Relaxed structures from a DFT study of Si on Sb's site at the Ga core of the 30° Shockley partial in GaSb (F-43m)

They can include metastable forms and reference structures, such as a clean host or a free molecule. Learned potentials proposed many of the starting structures, and made any amorphous part.

The defect in the dipole's cell (Ga288Sb287Si, charge +1), relaxed in r2SCAN:
576
Lattice="23.1983 -21.2788 1.0439 21.9976 21.2788 -0.9209 0 0 17.3492" pbc="T T T"
Sb 13.51 10.195 -0.396
Ga 16.036 11.061 -0.253
Ga 31.076 11.063 -0.315
Sb 18.603 6.64 -0.199
Sb 26.132 6.62 -0.166
Ga 21.114 7.511 -0.165
Ga 28.629 7.497 -0.223
Sb 21.083 10.169 -0.182
Sb 28.593 10.152 -0.231
Ga 23.59 11.045 -0.178
Sb 16.061 13.726 -0.23
Ga 18.582 14.597 -0.155
Ga 26.089 14.586 -0.173
Sb 23.713 3.083 -0.075
Ga 18.673 3.984 -0.123
Ga 26.209 3.965 -0.103
Sb 23.589 13.704 -0.143
Sb 26.116 17.245 -0.093
Sb 18.637 17.259 -0.075
Ga 21.162 18.153 -0.043
Ga 23.838 0.428 0.057
Ga 16.462 0.452 0.062
Sb 14.018 -0.479 0.151
Ga 14.038 -3.143 0.306
Ga 29.094 -3.104 0.258
Sb 34.22 -3.876 0.407
Ga 11.61 -6.827 0.501
Ga 34.225 -6.557 0.526
Sb 11.627 -4.213 0.507
Sb 9.078 -7.583 0.636
Ga 6.604 -3.128 0.766
Ga 36.762 -3.062 0.91
Sb 6.648 -0.45 0.929
Ga 4.211 0.484 1.043
Sb 44.589 -0.458 1.177
Ga 42.109 0.443 1.243
Sb 4.565 3.125 1.303
Sb 36.934 -0.412 1.414
Ga 7.121 3.995 1.372
Sb 7.18 6.655 1.479
Ga 37.318 4.047 1.621
Sb 37.358 6.688 1.664
Ga 9.717 7.507 1.692
Sb 12.358 3.049 1.831
Sb 34.835 3.208 1.83
Ga 32.364 7.561 1.801
Sb 32.342 10.201 1.826
Ga 12.257 11.102 1.754
Ga 14.865 3.982 1.95
Sb 14.807 6.643 1.86
Sb 29.892 6.624 1.935
Sb 17.306 10.18 1.929
Ga 27.341 11.033 1.946
Sb 10.365 -0.672 2.003
Ga 29.96 3.965 2.004
Sb 22.374 6.625 2.014
Ga 17.326 7.52 1.954
Ga 24.877 7.5 2.004
Sb 24.841 10.157 1.988
Ga 19.821 11.054 1.983
Sb 19.834 13.715 2.018
Sb 27.329 13.687 1.977
Ga 22.344 14.596 2.035
Sb 32.525 -0.449 2.134
Sb 19.944 3.093 2.07
Sb 27.471 3.082 2.07
Ga 22.448 3.969 2.081
Sb 22.392 17.256 2.123
Ga 24.899 18.152 2.1
Sb 25.141 -0.456 2.216
Ga 20.101 0.442 2.247
Ga 27.637 0.426 2.173
Ga 22.761 -17.265 2.345
Sb 17.612 -0.447 2.292
Ga 12.733 0.441 2.263
Sb 20.259 -18.169 2.383
Sb 22.836 -14.61 2.434
Ga 25.346 -13.722 2.442
Ga 22.839 -6.641 2.445
Sb 22.781 -3.985 2.374
Ga 17.759 -3.102 2.4
Ga 25.289 -3.11 2.378
Ga 17.851 -13.711 2.498
Sb 17.857 -11.059 2.525
Sb 25.374 -11.064 2.477
Ga 20.356 -10.176 2.477
Ga 27.89 -10.184 2.522
Sb 20.335 -7.521 2.46
Sb 27.885 -7.525 2.496
Ga 15.316 -6.662 2.539
Sb 15.275 -4.006 2.484
Sb 30.364 -3.982 2.482
Ga 32.878 -3.067 2.525
Ga 30.405 -6.642 2.575
Ga 10.335 -3.262 2.613
Sb 32.942 -11.092 2.685
Ga 12.851 -10.223 2.663
Sb 12.836 -7.58 2.693
Sb 35.475 -7.499 2.738
Ga 34.813 0.693 2.669
Ga 7.824 -6.714 2.821
Sb 7.838 -4.07 2.881
Ga 38.007 -6.657 2.978
Ga 8.108 0.457 2.991
Sb 38.06 -3.994 3.063
Ga 40.604 -3.133 3.155
Sb 3.046 -0.458 3.214
Ga 0.571 0.456 3.282
Sb 40.886 -0.477 3.401
Ga 38.414 0.386 3.512
Sb 8.43 3.072 3.527
Sb 38.539 3.079 3.738
Ga 10.997 3.89 3.923
Sb 10.993 6.58 3.894
Ga 36.115 7.554 3.851
Ga 33.633 4.162 3.99
Sb 33.594 6.771 3.982
Ga 13.513 7.505 4.006
Sb 13.514 10.183 3.952
Ga 31.094 11.053 4.019
Sb 18.595 6.633 4.14
Ga 28.641 7.507 4.112
Sb 28.599 10.161 4.104
Ga 16.036 11.06 4.089
Sb 16.056 13.727 4.12
Sb 16.149 3.095 4.163
Sb 31.216 3.08 4.163
Ga 18.665 3.975 4.217
Ga 26.213 3.963 4.235
Sb 26.143 6.621 4.169
Ga 21.107 7.509 4.174
Sb 21.082 10.168 4.154
Ga 23.59 11.048 4.159
Sb 23.599 13.709 4.193
Ga 18.577 14.595 4.192
Ga 26.103 14.594 4.162
Sb 26.15 17.256 4.24
Ga 31.291 0.396 4.319
Sb 23.719 3.085 4.26
Sb 18.634 17.255 4.29
Ga 21.151 18.15 4.307
Sb 28.817 -0.461 4.4
Sb 21.4 -0.449 4.401
Ga 16.293 0.449 4.43
Ga 23.89 0.431 4.38
Sb 23.996 -18.16 4.51
Ga 26.518 -17.258 4.523
Ga 21.522 -3.104 4.536
Sb 13.791 -0.473 4.545
Ga 19.018 -17.274 4.569
Sb 19.087 -14.615 4.65
Sb 26.597 -14.601 4.616
Ga 21.586 -13.723 4.61
Sb 21.604 -11.064 4.644
Ga 24.112 -10.182 4.642
Sb 24.097 -7.524 4.624
Ga 19.082 -6.645 4.631
Sb 19.027 -3.989 4.566
Sb 26.556 -3.994 4.574
Ga 14.01 -3.124 4.647
Ga 29.068 -3.107 4.619
Ga 29.121 -13.719 4.681
Sb 29.16 -11.056 4.706
Ga 16.608 -10.183 4.705
Sb 16.587 -7.532 4.693
Ga 26.61 -6.651 4.652
Sb 14.122 -11.089 4.798
Ga 31.687 -10.175 4.829
Sb 31.702 -7.499 4.774
Ga 11.547 -6.653 4.847
Sb 34.245 -3.883 4.783
Ga 34.225 -6.568 4.873
Sb 11.522 -3.981 4.859
Sb 9.071 -7.576 4.973
Ga 6.663 -3.142 5.097
Ga 36.814 -3.091 5.242
Sb 6.913 -0.475 5.207
Ga 34.897 0.689 5.185
Ga 4.412 0.456 5.334
Sb 44.507 -0.459 5.551
Ga 42.026 0.447 5.637
Sb 4.592 3.113 5.63
Sb 37.185 -0.472 5.701
Ga 7.135 3.986 5.691
Sb 7.191 6.65 5.805
Ga 37.345 4.054 5.92
Sb 37.368 6.692 5.999
Ga 9.723 7.506 6.024
Sb 34.877 3.19 6.083
Ga 12.255 11.104 6.095
Sb 12.32 3.03 6.189
Sb 14.794 6.626 6.209
Ga 32.358 7.569 6.185
Sb 32.341 10.207 6.184
Ga 14.845 3.959 6.297
Ga 29.952 3.968 6.316
Sb 22.376 6.626 6.348
Sb 29.886 6.628 6.278
Ga 17.317 7.508 6.294
Ga 24.879 7.5 6.336
Sb 17.303 10.171 6.268
Sb 24.84 10.156 6.323
Ga 19.82 11.047 6.321
Ga 27.339 11.029 6.284
Sb 27.324 13.682 6.32
Sb 32.754 -0.392 6.427
Sb 19.949 3.093 6.404
Sb 27.465 3.081 6.413
Ga 22.451 3.97 6.417
Sb 19.839 13.708 6.356
Ga 22.348 14.594 6.369
Ga 24.909 18.157 6.427
Ga 20.128 0.442 6.543
Sb 22.402 17.254 6.456
Sb 17.645 -0.452 6.561
Sb 25.108 -0.459 6.586
Ga 27.592 0.425 6.565
Sb 20.246 -18.166 6.728
Ga 22.752 -17.263 6.689
Sb 22.781 -3.986 6.721
Ga 17.76 -3.106 6.722
Ga 25.29 -3.112 6.731
Sb 22.83 -14.607 6.774
Ga 17.858 -13.707 6.832
Ga 25.341 -13.714 6.783
Sb 25.375 -11.055 6.814
Ga 20.358 -10.175 6.819
Sb 20.333 -7.52 6.805
Sb 27.896 -7.513 6.836
Ga 22.836 -6.642 6.788
Sb 15.278 -4.01 6.802
Sb 30.389 -3.959 6.822
Ga 12.568 0.425 6.764
Sb 17.86 -11.056 6.866
Ga 27.893 -10.174 6.864
Ga 15.323 -6.666 6.863
Ga 30.419 -6.625 6.922
Ga 32.909 -3.028 6.891
Sb 32.943 -11.094 7.025
Ga 12.852 -10.227 6.965
Sb 12.84 -7.585 6.958
Sb 35.469 -7.497 7.088
Ga 10.305 -3.257 7.137
Ga 7.817 -6.725 7.166
Ga 37.998 -6.653 7.331
Sb 7.814 -4.084 7.254
Sb 38.039 -3.989 7.44
Ga 40.578 -3.121 7.51
Sb 3.103 -0.451 7.477
Ga 7.937 0.483 7.496
Ga 0.626 0.457 7.563
Sb 10.289 -0.665 7.749
Sb 40.764 -0.456 7.799
Sb 8.392 3.095 7.884
Ga 38.271 0.472 7.961
Sb 38.51 3.134 8.092
Sb 10.983 6.589 8.237
Ga 36.113 7.559 8.187
Ga 10.976 3.903 8.273
Ga 33.648 4.003 8.305
Sb 33.628 6.661 8.308
Ga 13.505 7.516 8.348
Sb 13.508 10.195 8.297
Sb 28.592 10.153 8.443
Ga 16.036 11.057 8.425
Ga 31.076 11.063 8.359
Sb 16.169 3.091 8.499
Sb 31.188 3.096 8.496
Sb 18.603 6.639 8.477
Sb 26.131 6.62 8.509
Ga 21.114 7.511 8.51
Ga 28.628 7.499 8.452
Sb 21.083 10.168 8.494
Ga 23.59 11.045 8.497
Sb 16.062 13.72 8.457
Sb 23.589 13.704 8.533
Ga 18.581 14.595 8.524
Ga 26.089 14.586 8.501
Ga 31.438 0.446 8.595
Sb 23.712 3.083 8.6
Ga 18.673 3.984 8.551
Ga 26.209 3.965 8.574
Sb 26.116 17.245 8.582
Sb 18.639 17.256 8.624
Ga 21.162 18.152 8.641
Sb 28.931 -0.454 8.704
Ga 23.838 0.428 8.734
Ga 16.462 0.452 8.736
Sb 24.008 -18.16 8.839
Ga 26.528 -17.26 8.848
Sb 14.018 -0.479 8.826
Sb 21.345 -0.45 8.751
Ga 19.014 -17.271 8.916
Sb 26.603 -14.603 8.944
Sb 19.008 -3.986 8.904
Sb 26.584 -3.982 8.917
Ga 21.505 -3.104 8.873
Sb 19.082 -14.612 8.991
Ga 21.583 -13.722 8.951
Ga 29.129 -13.728 9.012
Sb 21.609 -11.063 8.982
Sb 29.162 -11.062 9.042
Ga 16.597 -10.187 9.043
Ga 24.116 -10.178 8.982
Sb 16.57 -7.533 9.034
Sb 24.106 -7.52 8.961
Ga 19.066 -6.643 8.97
Ga 26.62 -6.641 8.991
Ga 14.038 -3.143 8.98
Ga 29.11 -3.104 8.977
Sb 14.099 -11.069 9.136
Sb 31.699 -7.495 9.123
Ga 31.685 -10.17 9.167
Ga 11.61 -6.827 9.175
Ga 34.223 -6.558 9.226
Sb 11.627 -4.213 9.181
Sb 34.21 -3.875 9.173
Sb 9.078 -7.582 9.31
Ga 6.604 -3.128 9.441
Ga 36.763 -3.061 9.609
Sb 6.648 -0.45 9.605
Ga 4.211 0.485 9.719
Sb 44.591 -0.459 9.855
Ga 42.112 0.442 9.928
Sb 4.565 3.125 9.978
Ga 7.121 3.997 10.047
Sb 36.931 -0.409 10.093
Sb 7.181 6.657 10.155
Ga 37.318 4.044 10.303
Sb 37.358 6.685 10.341
Ga 9.716 7.512 10.369
Ga 12.248 11.128 10.439
Sb 12.359 3.049 10.506
Sb 34.835 3.205 10.504
Sb 14.808 6.641 10.539
Ga 32.364 7.561 10.475
Sb 32.343 10.201 10.5
Ga 14.865 3.981 10.626
Sb 29.89 6.628 10.611
Ga 17.326 7.52 10.631
Sb 17.306 10.18 10.608
Ga 27.34 11.034 10.62
Sb 10.365 -0.672 10.678
Sb 19.943 3.093 10.744
Sb 27.471 3.081 10.745
Ga 29.958 3.971 10.684
Sb 22.373 6.625 10.688
Ga 24.876 7.501 10.678
Sb 24.841 10.157 10.663
Ga 19.821 11.054 10.658
Sb 19.833 13.714 10.697
Sb 27.33 13.687 10.651
Ga 22.343 14.595 10.712
Sb 32.548 -0.517 10.831
Ga 22.447 3.969 10.756
Sb 22.395 17.255 10.802
Ga 24.901 18.152 10.777
Sb 25.141 -0.456 10.892
Ga 12.733 0.441 10.938
Ga 20.1 0.442 10.921
Ga 27.639 0.425 10.855
Ga 22.761 -17.265 11.022
Sb 22.779 -3.985 11.049
Sb 17.611 -0.447 10.966
Sb 20.26 -18.17 11.061
Sb 22.836 -14.609 11.109
Ga 25.347 -13.721 11.118
Sb 20.335 -7.521 11.135
Ga 22.838 -6.641 11.12
Ga 17.758 -3.103 11.073
Ga 25.286 -3.11 11.057
Ga 17.85 -13.711 11.174
Sb 17.857 -11.06 11.2
Sb 25.376 -11.062 11.152
Ga 20.356 -10.177 11.152
Ga 27.892 -10.179 11.2
Sb 27.89 -7.52 11.173
Ga 15.316 -6.662 11.213
Sb 15.275 -4.006 11.158
Sb 30.431 -3.967 11.179
Ga 12.852 -10.223 11.337
Ga 30.405 -6.624 11.272
Ga 10.336 -3.262 11.287
Sb 32.942 -11.088 11.364
Sb 12.836 -7.58 11.367
Ga 33.008 -3.131 11.432
Ga 34.801 0.695 11.355
Sb 35.453 -7.471 11.451
Ga 7.824 -6.714 11.496
Ga 37.99 -6.646 11.65
Sb 7.839 -4.07 11.555
Ga 8.108 0.458 11.665
Sb 38.019 -3.988 11.78
Ga 40.57 -3.135 11.842
Sb 3.047 -0.457 11.89
Ga 0.573 0.457 11.96
Sb 40.878 -0.48 12.078
Ga 38.4 0.368 12.207
Sb 8.431 3.073 12.201
Sb 38.534 3.067 12.419
Ga 36.114 7.555 12.526
Ga 10.998 3.891 12.598
Sb 10.994 6.582 12.569
Sb 13.511 10.19 12.627
Ga 33.631 4.161 12.663
Sb 33.594 6.771 12.656
Ga 13.512 7.512 12.681
Ga 31.094 11.053 12.694
Sb 16.15 3.094 12.838
Sb 31.216 3.076 12.833
Sb 18.596 6.633 12.816
Sb 26.143 6.622 12.844
Ga 21.108 7.509 12.849
Ga 28.639 7.511 12.786
Sb 21.083 10.168 12.829
Sb 28.599 10.164 12.779
Ga 23.591 11.047 12.834
Ga 16.032 11.07 12.763
Sb 16.045 13.736 12.795
Ga 26.104 14.593 12.837
Sb 23.718 3.086 12.934
Ga 18.666 3.975 12.893
Ga 26.212 3.965 12.908
Sb 23.6 13.708 12.868
Ga 18.568 14.595 12.866
Sb 26.153 17.255 12.915
Ga 31.302 0.39 12.982
Sb 18.626 17.256 12.964
Ga 21.144 18.15 12.981
Sb 28.824 -0.468 13.073
Sb 21.398 -0.449 13.075
Ga 16.294 0.448 13.105
Ga 23.888 0.432 13.053
Sb 23.998 -18.158 13.186
Ga 19.011 -17.279 13.246
Ga 26.52 -17.254 13.198
Sb 19.024 -3.99 13.24
Sb 26.558 -3.994 13.246
Ga 21.518 -3.104 13.209
Sb 13.791 -0.474 13.22
Sb 19.085 -14.619 13.325
Sb 26.601 -14.597 13.291
Ga 21.584 -13.725 13.285
Sb 21.604 -11.066 13.319
Ga 24.111 -10.182 13.316
Sb 24.096 -7.525 13.298
Ga 26.608 -6.65 13.326
Ga 19.081 -6.645 13.305
Ga 14.011 -3.124 13.321
Ga 29.076 -3.12 13.286
Ga 29.125 -13.709 13.356
Sb 29.171 -11.044 13.38
Ga 16.608 -10.183 13.379
Sb 16.586 -7.532 13.367
Sb 31.742 -7.466 13.446
Sb 14.122 -11.088 13.473
Ga 31.696 -10.142 13.503
Ga 11.548 -6.652 13.521
Ga 34.222 -6.348 13.537
Sb 11.523 -3.981 13.534
Si 34.231 -3.893 13.488
Sb 9.072 -7.576 13.648
Ga 6.665 -3.142 13.771
Ga 36.572 -3.15 13.892
Sb 6.914 -0.475 13.882
Ga 34.898 0.693 13.87
Ga 4.414 0.457 14.008
Sb 44.504 -0.459 14.225
Ga 42.02 0.444 14.312
Sb 4.594 3.115 14.304
Sb 37.154 -0.528 14.37
Ga 7.136 3.989 14.365
Sb 7.193 6.653 14.478
Ga 37.342 4.057 14.593
Sb 37.368 6.695 14.673
Ga 9.724 7.514 14.697
Sb 34.875 3.194 14.757
Ga 12.251 11.135 14.758
Sb 12.32 3.03 14.863
Sb 14.795 6.625 14.88
Sb 29.885 6.63 14.95
Ga 32.358 7.569 14.859
Sb 17.302 10.173 14.939
Sb 32.341 10.207 14.859
Ga 14.846 3.958 14.97
Ga 29.951 3.972 14.981
Sb 22.376 6.625 15.023
Ga 17.317 7.511 14.967
Ga 24.879 7.5 15.011
Sb 24.84 10.155 14.999
Ga 19.819 11.047 14.994
Ga 27.34 11.029 14.959
Sb 19.837 13.709 15.027
Sb 27.324 13.682 14.996
Ga 22.347 14.593 15.042
Sb 32.757 -0.426 15.076
Sb 19.949 3.093 15.079
Sb 27.464 3.082 15.084
Ga 22.451 3.969 15.092
Sb 22.404 17.254 15.126
Ga 24.911 18.157 15.1
Sb 17.645 -0.452 15.237
Ga 20.128 0.442 15.217
Ga 27.59 0.425 15.228
Sb 25.106 -0.459 15.257
Sb 20.245 -18.169 15.403
Ga 22.751 -17.264 15.363
Sb 22.83 -14.607 15.448
Sb 22.776 -3.987 15.393
Ga 17.76 -3.107 15.397
Ga 25.282 -3.112 15.395
Ga 32.981 -3.094 15.379
Ga 12.569 0.425 15.439
Ga 17.858 -13.706 15.506
Ga 25.34 -13.713 15.457
Sb 17.859 -11.055 15.541
Sb 25.376 -11.056 15.488
Ga 20.357 -10.175 15.493
Ga 27.893 -10.172 15.535
Sb 20.332 -7.52 15.479
Sb 27.898 -7.512 15.507
Ga 15.323 -6.666 15.538
Ga 22.835 -6.643 15.461
Sb 15.278 -4.01 15.478
Sb 30.416 -3.95 15.479
Ga 12.852 -10.226 15.639
Sb 12.839 -7.584 15.633
Ga 30.418 -6.613 15.573
Sb 32.947 -11.086 15.694
Sb 35.453 -7.465 15.718
Ga 7.818 -6.725 15.84
Ga 10.306 -3.257 15.812
Sb 7.815 -4.084 15.929
Ga 37.979 -6.635 16.005
Sb 37.994 -3.969 16.058
Ga 40.543 -3.12 16.169
Sb 3.104 -0.45 16.151
Ga 0.626 0.458 16.236
Ga 7.937 0.484 16.17
Sb 10.289 -0.664 16.424
Sb 40.75 -0.456 16.469
Ga 38.248 0.463 16.606
Sb 8.392 3.096 16.558
Sb 38.503 3.126 16.761
Ga 10.976 3.904 16.946
Sb 10.983 6.59 16.909
Ga 36.112 7.561 16.861
Ga 33.647 4.003 16.977
Sb 33.628 6.661 16.984
Ga 13.506 7.516 17.015
Ga 31.428 0.449 17.216
Sb 16.169 3.091 17.173
Sb 31.186 3.099 17.158
Sb 28.925 -0.452 17.368
Sb 21.345 -0.45 17.426
Sb 24.008 -18.159 17.513
Ga 26.529 -17.259 17.522
Ga 21.505 -3.104 17.547
Ga 19.008 -17.274 17.588
Sb 26.603 -14.603 17.618
Ga 21.581 -13.724 17.625
Sb 24.105 -7.521 17.634
Ga 19.066 -6.643 17.645
Sb 19.008 -3.986 17.58
Sb 26.574 -3.985 17.579
Sb 19.08 -14.614 17.665
Ga 29.129 -13.728 17.685
Sb 21.608 -11.065 17.656
Sb 29.163 -11.062 17.714
Ga 16.597 -10.186 17.718
Ga 24.115 -10.179 17.654
Sb 16.57 -7.532 17.709
Ga 26.618 -6.643 17.658
Sb 14.099 -11.067 17.81
Ga 31.686 -10.17 17.836
Sb 31.701 -7.495 17.778
